Simulation summary

optB88-vdW//rev-vdW-DF2 run on SiI2N(C(CH3)(NCH3))(CH3)* → Me-amd* + SiI2* on Si-terminated RhSi(011) (MnP-type, b < a < c), Me-amd: N,N'-dimethylacetamidinate (remark: not checked against measurements) finished: ΔE of reaction with adsorbates at infinite separation = -0.28 eV
r2SCAN+rVV10 run on a 3-atom Cu cluster on Si0.5Ge0.5(100)-(2×1), with one H on each dimer atom (remark: this method missed its lab check; reactions weren't searched for, so a lower one may exist) finished: ΔE (surface-bond-breaking vs lowest-energy intact configuration) = -0.84 eV
LAK on r2SCAN geometries run on a-InZnO (In:Zn = 1:5), O atom (bonded to 4 Zn; 3.91 Å from the defect) at interstitial H (charge +1; as a hydroxyl; nearest metals Zn at 2.5 Å, Zn at 2.5 Å, Zn at 2.5 Å, Zn at 2.6 Å and Zn at 2.7 Å) (remark: such values missed their lab check; a learned potential made the glass; the sign means little, as η is near 1) finished: ¹⁷O quadrupole coupling C_Q (eQV_zz/h) = -1.61 MHz
r2SCAN meta-GGA run on polar orthorhombic (Pca21) HfO2 with Ce on 6.25% of the cation sites, clamped to the polar phase's (111) plane at 0% biaxial strain, in its own lowest orientation, one quasi-random Hf30Ce2O64 cell (remark: not checked against measurements) finished: min(apc, bpc, cpc) = 5.063 angstrom, bpc (apc ≤ bpc ≤ cpc) = 5.093 angstrom, pseudocubic long-axis length = 5.264 angstrom
r2SCAN+rVV10//rev-vdW-DF2 run on SiF3N(CH3)2 adsorbed on Si/Ti-terminated C54-TiSi2(131) (axes a < b < c) (remark: the same calculation in rev-vdW-DF2 missed its lab check on binding energies) finished: adsorption Gibbs free energy ΔG_ads(T, p) at T = 200 °C and p = 10 Pa, harmonic approximation = 0.18 eV, adsorption Gibbs free energy ΔG_ads(T, p) at T = 300 °C and p = 10 Pa, harmonic approximation = 0.46 eV, adsorption Gibbs free energy ΔG_ads(T, p) at T = 400 °C and p = 10 Pa, harmonic approximation = 0.74 eV
ωB97M-V//PBE0-D3(BJ) run on gas-phase reaction MoOCl4 + HF → MoOFCl3 + HCl (remark: not checked against measurements; the barrier from the reactants' complex may be much higher) finished: one-step activation enthalpy at 298 K relative to the separated reactants = 23.8 kJ mol⁻¹, single-step activation free energy from separated reactants at 298 K and 1 bar = 66 kJ mol⁻¹, single-step activation free energy from separated reactants at 500 K and 1 bar = 95 kJ mol⁻¹, single-step activation free energy from separated reactants at 700 K and 1 bar = 124 kJ mol⁻¹
HSE06 hybrid DFT run on beta-gallia, interstitial Au atom (Au_i), with the pure elements as reservoirs (remark: a lower state may be missing; not checked against measurements) finished: formation energy with the Fermi level at midgap = 4.35 eV, stable charge state q at midgap EF = 1 e, formation energy (charge +3, Fermi level at VBM) = -0.24 eV, formation energy (charge +1, Fermi level at VBM) = 2.24 eV
LAK run on interstitial O in a stack of amorphous HfO2 between Ru(0001) electrodes, 1.5 Å from the electrode's outer plane at interface 2, 10.5×10¹³ per cm² (remark: one site in one model) finished: defect-to-electrode electron transfer (Bader charge analysis) = -1.04, net Bader charge of the O atom = -1.26 e
CCSD(T) with measured sublimation enthalpies run on reaction Ru(EtCp)(dmpd)(g) + 2 (CH3)3CNH2(g) → Ru(s) + 10 C2H4(g) + 2 HCN(g), dmpd: 2,4-dimethylpentadienyl finished: ΔH_298K for the reaction = 9.33 eV
TASK run on N dangling bond (backed by two Si) with S in place of the N near the interface of SiO2 on Si3N4, 6.0 Å into the amorphous Si3N4 from interface 2 (remark: one site in one model; one charge is only metastable; the glass itself may hold the carrier; the same calculation in HSE06 missed its lab check) finished: (+2/+1) charge transition level above the VBM of amorphous Si3N4 = -0.65 eV, (+1/0) charge transition level above the VBM of amorphous Si3N4 = -0.34 eV
r2SCAN on r2SCAN+rVV10 geometries run on HfO2 (amorphous, 6.7 surface F per nm²), Mo atom (in ClMoO2; bonded to 2 O and Cl, and to O of the surface) of reacted MoO2Cl2 (split into ClMoO2 (on Hf and O) and Cl (on Hf)), coverage 0.84 per nm² (remark: one small patch, and a learned potential made the glass; the surface is metastable, as it has a lower form; other products may be lower; less sure, as electrons probably drifted into a level that the hole pulls down) finished: atoms-in-molecules (AIM) charge on Mo with the core vacancy present and its charge counted = 2.27 e, adsorbate's uptake of Bader electrons in response to core ionisation (overstates the charge transfer) = 0.55
r2SCAN meta-GGA run on Mn on the Si site at the (011) twin boundary in MnP-type NiSi, substituting for Si 0.9 Å from the boundary plane, one solute atom per 0.66 nm² (remark: not checked against measurements) finished: bulk-to-segregation-site energy difference for the solute, substitutional in bulk NiSi as reference (negative = exothermic segregation) = 0.13 eV
ωB97M-V//r2SCAN+rVV10 run on RuO4(ads) on a-SiO2, OH site density 4.1 /nm², coverage 0.69 per nm², intact (remark: the same calculation in r2SCAN+rVV10 missed its lab check; one small patch, and a learned potential made the glass; the surface is metastable, as it has a lower form) finished: Ead (negative values indicate attraction to the surface) = -0.62 eV
transition-state theory on r2SCAN+rVV10 run on a-Al2O3 slab with 7.2 surface OH per nm², reaction [C2H5O]* + Mo(CO)6 → [C2H5O]Mo(CO)5* + CO at a full inhibitor layer of ethanol (bound by EtOH + OH* → C2H5O* + H2O; 5.4 per nm²), 1.11 nm² cell, gas at 10 Pa (remark: not checked against measurements; one patch of a glass that a learned potential made; the slab has a lower form; with estimated vibrations) finished: Arrhenius Ea of the reaction from the adsorbed state at 250 °C = 1.75 eV, base-10 logarithm of the Arrhenius A factor for reaction from the adsorbed precursor state in s⁻¹ at 250 °C = 12.3, log10[k(250 °C)/s⁻¹] for the adsorbed precursor state reacting = -4.6, base-10 logarithm of the reverse rate coefficient in s⁻¹ at 250 °C = 12.2, base-10 logarithm of the reactive sticking coefficient, 250 °C = -16.5
a collision-limit estimate on r2SCAN-D4//PBE0-D3(BJ) with Lindemann falloff run on gas-phase reaction Al(C2H5)2Br → Al(C2H5)Br + C2H5 (remark: not checked against measurements) finished: log10(k_max / s⁻¹) at 300 °C in 100 Pa N2, with k_max an upper bound on the rate constant = -5.9
HSE06 hybrid DFT run on O vacancy in amorphous Ga–Zn–O with a cation ratio Ga:Zn of 1:1, 162-atom sample no. 5, Fermi level at the conduction band minimum, against ½O2 (remark: a learned potential made the glass; not checked against measurements; corrected for the glass's own relaxation) finished: min. E_f over sites (charge state +2) = 3.35 eV, min. E_f over sites (charge state 0) = 2.94 eV
a collision-limit estimate on ωB97M-V//PBE0-D3(BJ) run on gas-phase reaction TeH(NiPr2) → TeH + NiPr2 (remark: not checked against measurements; spin-orbit coupling is treated only roughly) finished: log10 of the upper limit to the high-pressure-limit rate constant (s⁻¹) at 200 °C = 1.1, log10 of the upper limit to the high-pressure-limit rate constant (s⁻¹) at 300 °C = 4.1, log10 of the upper limit to the high-pressure-limit rate constant (s⁻¹) at 400 °C = 6.2
CCSD(T)//ωB97X-D3(BJ) run on dissociative electron ionisation of isolated TiCl2(NH2)2 (products: TiCl2(NH2), NH2⁺, 2 e⁻) (remark: not checked against measurements; some of this molecule's thresholds have a large triples correction) finished: thermochemical threshold at 0 K = 14.73 eV
PBEsol on r2SCAN+rVV10 geometries run on free-standing (100) slab of antipolar orthorhombic (Pbca) Hf0.5Zr0.5O2 with 6 cation layers, indexed on a 10.0 × 5.2 × 5.1 Å cell, Hf and Zr in alternate planes, with 2 × (O replaced by NH) on each face per 27 Å² cell (remark: not checked against measurements) finished: surface formation energy (mean of both faces, relative to the crystal and free NH3 and H2O at 0 K) = 2.8 J m⁻², E_rel w.r.t. bulk monoclinic P21/c, NH3(g) and H2O(g) at 0 K = 806.9 meV per cation, polymorph energy of the bulk from which the slab was cut, measured from the monoclinic (P21/c) bulk = 40.9 meV per cation, ΔE per O → NH substitution vs. the bare slab (NH3 in, H2O out, negative if favorable) = 0.784 eV
PBEsol on r2SCAN+rVV10 geometries run on rutile TiO2, (110) film strained 50% of the way to the lattice of SnO2, space group Ima2, the ideal rutile cell's axes a ≤ b (remark: not checked against measurements) finished: a-axis Born effective charge averaged over the Ti atoms = 6.05 e, average Born effective charge of Ti along the b axis = 6.05 e, average Born effective charge of Ti along the c axis = 6.95 e, a-axis Born effective charge averaged over the O atoms = -3.02 e, average Born effective charge of O along the b axis = -3.02 e, average Born effective charge of O along the c axis = -3.48 e
B2GP-PLYP-D3(BJ)//ωB97X-D3(BJ) run on gas-phase dissociative ionization e⁻ + Hf(MeCp)(NMe2)3 → Hf(MeCp)(NMe2)2 + NMe2⁺ + 2 e⁻ (remark: not checked against measurements; a ground state's spin is unsure; the ion is taken intact, though it has a lower isomer) finished: thermochemical threshold at 0 K = 12.81 eV
r2SCAN meta-GGA run on amorphous In-Zn oxide (In:Zn = 1:1), 11 O atoms (those within 4 Å of the defect) at interstitial H (charge -1; as H on metal; nearest metals Zn at 1.8 Å, In at 1.9 Å, Zn at 2.0 Å, Zn at 3.0 Å and In at 3.1 Å) (remark: not checked against measurements; a learned potential made the glass; it may ionize in a larger cell; usually not the lowest form at this charge; without the cell's charged background, about 0.2 eV higher per unit of positive charge) finished: site-averaged initial-state O 1s CLBE shift relative to the same sites without the defect = -0.14 eV
DD-r2SCAN run on aluminium nitride, Mg-Si pair (Mg_Al–Si_Al), in its lowest form at each charge (remark: not checked against measurements) finished: relaxation volume in charge state 0 = 1.0 Å^3, slope of the defect formation energy versus biaxial strain in the (001) plane (tensile positive) for charge state 0 = -35 meV/%, strain derivative of the defect formation energy for uniaxial stress along [100] (tensile strain positive), charge state 0, minimum over defect orientations = -22 meV/%, maximum ∂E_form/∂ε over orientations, uniaxial tension along [100] with lateral relaxation, charge state 0 = -7 meV/%
a mean-field microkinetic model on RPBE//rev-vdW-DF2 (worse than guessing on published processes) run on AB-type thermal ALD of IrSi (A = IrCp(C2H4)2, B = SiH3N(CH3)2) on Si-terminated IrSi(011) (cell axes b < a < c), doses: 10 Pa for 2 s then 100 Pa for 10 s, with 5 s purges (remark: this model missed its lab check; growth from the precursor alone may be false; the model has no sink for the precursor's carbon, so any that stays limits growth; no growth of IrSi; that may be false, as this functional puts deposition too far uphill) finished: net GPC (Ir, 200 °C) = 0.00 atoms/nm², net GPC (Si, 200 °C) = 0.00 atoms/nm², net GPC (Ir, 300 °C) = 0.00 atoms/nm², net GPC (Si, 300 °C) = 0.00 atoms/nm², net GPC (Ir, 400 °C) = 0.00 atoms/nm², net GPC (Si, 400 °C) = 0.00 atoms/nm²
r2SCAN+rVV10 run on pristine Cu(111), reaction Hf(NMe2)4 → C8H23HfN4* + H* (by C-H scission; Hf(NMe2)4 = tetrakis(dimethylamido)hafnium) at a full inhibitor layer of (dimethylamino)dimethyl(octyl)silane (bound by SiMe2(nOct)(NMe2) → SiC12H28N* + ½ H2; 1.3 per nm²), 1.48 nm² cell (remark: an unconfirmed saddle; the inhibitors move aside, over an unknown barrier) finished: reacting C-H distance at the transition state = 2.04 angstrom, reacting H-Cu distance at the transition state = 1.86 angstrom, reacting C-Cu distance at the transition state = 3.09 angstrom
LDA on r2SCAN geometries run on Nb in Im-3m, coherent twin boundary on (112), after sliding sideways from the ideal structure, under 2% compressive biaxial strain in the plane (remark: not checked against measurements) finished: fault energy per unit area = 298 mJ/m²
HISS run on an O vacancy in amorphous InGaZnO4, 168-atom sample no. 5 (remark: a learned potential made the glass; not checked against measurements; corrected for the glass's own relaxation) finished: activation energy for long-range migration out of the deepest trap site, charge +2 = 1.23 eV
TASK run on interstitial O near the interface of amorphous Al2O3 on amorphous InGaZnO4, 2.3 Å into the amorphous InGaZnO4 from interface 1, bonded to 2 O at charge +2, bonded to 2 Ga + 1 Zn at charge -2 (remark: one site in one model; one charge is only metastable; the glass itself may hold the carrier; includes a wider rearrangement of the stack; the defect moves or rebonds away from this site; the same calculation in HSE06 missed its lab check) finished: (+2/0) charge transition level above the VBM of amorphous InGaZnO4 = -0.20 eV
RPBE//rev-vdW-DF2 run on the reaction MoHCp(CO)* → MoH(CO)* + (Cp)* on Mo(110) (remark: the barrier may be too low, as DFT didn't follow the whole path; a much lower path may exist) finished: transition-state energy relative to the adsorbed reactant = 2.10 eV
LC-ωPBE-D3(BJ)/SMD//B3LYP-D4 run on Si–O bond cleavage in Si(OH)F2-OSiH3 (a cluster model of SiO2) by F⁻ in aqueous solution, no further explicit waters, etchant at 1 mol/L, associative path (remark: this method missed its lab check; with so few waters the separated reactants lie too high, so the etchant seems too reactive) finished: Gibbs free energy barrier at 25 °C (largest rise from the reactants or any preceding minimum) = 98.2 kJ mol⁻¹, log10 of the per-bond transition state theory rate in s⁻¹ at 25 °C in 1 M etchant = -4.4
PBEsol ΔSCF on r2SCAN geometries run on amorphous Ta2O5 between TiN(001) electrodes with 5.2 more O per nm², O atom (bonded to 2 Ta at 1.81 to 2.03 Å with an angle of 132°; 3.7 Å into the amorphous Ta2O5 from the electrode's outer plane) in a stack (remark: atoms' shifts narrowly missed their lab check; one small model of the interface; the shift's zero is unsure by a few tenths of an eV) finished: O 1s binding energy shift relative to the average in amorphous Ta2O5 at 3 to 5.5 Å from the metal = -0.45 eV, O 1s BE shift excluding final-state screening, referenced to the mean line of the amorphous Ta2O5 region 3 to 5.5 Å from the metal = -0.41 eV, electronic relaxation contribution to the O 1s BE shift vs. the average over oxygen atoms 3 to 5.5 Å from the metal in amorphous Ta2O5 = -0.04 eV
DFT (PBEsol) run on Si_Al at the Σ3 (112)[1-10] STGB in CsCl-type NiAl, one solute atom per 0.80 nm² (remark: not checked against measurements) finished: change in ideal work of separation per segregant atom, Rice-Wang thermodynamic model, segregant at its most favourable site on either fracture surface (negative if embrittling) = -0.25 eV